Compound, Symmetry, System, Theory, Remark, Net spin on the atom (in its Voronoi cell) [electrons]
Si, -, "Ta interstitial (Ta_i), charge +2, spin 3/2, about Td symmetry, nucleus: Si with 4 Si at 2.35 to 2.36 Å, 5.96 Å from the atom with the most spin, mean of 12 alike", PBEsol on HSE06 geometries, sensitive to the k-mesh, 0.014
4H-SiC, P63mc, "vacancy of Si next to interstitial F, 4H polytype, charge -2, spin 1/2, on the quasi-cubic site of Si, about Cs symmetry, nucleus: Si with 4 C at 1.82 to 1.90 Å, 1.82 Å from the atom with the most spin, mean of 2 alike", PBEsol on HSE06 geometries, -, 0.007